Computed values

crystal & method & remark & result \\
\hline
interface between crystalline Zr$_3$MoN$_4$ and amorphous ZrO$_2$ & DFT-r2SCAN & a learned potential made the glass; this method failed its lab check & effective work function 3.519 eV \\
Co(0001) on Ti-ended PbTiO3(100) (tetragonal perovskite structure) & r2SCAN+rVV10 & - & spacing 1.88 Å \\
CuBr(100) covered by ZnGeAs$_2$(100), fit 2 & r2SCAN+rVV10 & not checked against measurements & valence offset (film less substrate) -0.43 eV; conduction offset (film less substrate) -0.70 eV \\
ZnTe(100) covered by ZnSnSb$_2$(100), fit 2 & r2SCAN+rVV10 with dielectric-dependent hybrid r2SCAN band edges & not checked against measurements & valence offset (film less substrate) 0.62 eV; conduction offset (film less substrate) -1.36 eV \\
Zn(0001)–rhombohedral perovskite-structured LaAlO$_3$(10$\bar{1}$4) interface & r2SCAN+rVV10 & this method failed a lab check: a work of adhesion's change between two substrates & work of separation 0.80 J/m²; work of adhesion (at most twice the metal's surface energy) 0.80 J/m²; contact angle 67 degrees \\
In$_{0.3125}$Al$_{0.6875}$As$_{0.25}$Sb$_{0.75}$–InAs$_{0.4375}$P$_{0.25}$Sb$_{0.3125}$ heterointerface on a (001) GaSb substrate & HSE06 + SOC & - & electron barrier from the first layer into the second -1.119 eV; hole barrier from the first layer into the second -0.009 eV; theoretical first layer's gap 1.292 eV \\
amorphous La0.5Ta0.5O1.22N0.52 on GaN & dielectric-dependent PBE0 & a learned potential made the glass & theoretical insulator gap 4.249 eV \\
PtZn on 3C-SiC(001) & r2SCAN with HSE06 band edges & this method failed its lab check & electron barrier 0.65 eV; hole barrier 1.58 eV \\
CuPd(110)–O-terminated delafossite-structured PtCoO$_2$(01$\bar{1}$1) interface & r2SCAN+rVV10 & - & work of separation 2.35 J/m²; work of adhesion (at most twice the metal's surface energy) 2.35 J/m²; contact angle 78 degrees; spacing 1.43 Å \\
Pm-3m ScAl3(111) on Pbcn Mo2C(010) & r2SCAN+rVV10 & - & work of separation 3.91 J/m²; shortest distance across 2.00 Å; contact potential -0.08 eV \\
P4/nmm BaZrN2(001) on Pm-3m Ca3SnO(100) & r2SCAN+rVV10 with HSE06 band edges & - & valence offset (film less substrate) -2.62 eV; conduction offset (film less substrate) -0.87 eV \\
ScSi in contact with Si(110), with interfacial Ge & DFT-r2SCAN & - & interface energy 0.97 J/m² \\
ML BiOCl/NbSe$_2$ interface & r2SCAN+rVV10 with HSE06 band edges & this method failed a lab check: a barrier's change between two contacts, against spectra & hole barrier 2.461 eV \\
vertical CdPSe$_3$/ZrNI heterostructure of monolayers & HSE06 with r2SCAN's spin-orbit shift & - & theoretical lower sheet's gap 1.168 eV; theoretical upper sheet's gap 2.368 eV \\
β-(In$_x$Ga$_{1-x}$)$_2$O$_3$ (x = 0.125)–β-AlGaO$_3$ heterointerface on a (010) β-Ga$_2$O$_3$ substrate & a dielectric-dependent hybrid + SOC & this method failed a lab check: barrier for holes & hole barrier from the first layer into the second -0.017 eV \\
TiC(100)/Sr$_2$In$_2$O$_5$(100) interface & r2SCAN+rVV10 & - & shortest distance across 1.84 Å \\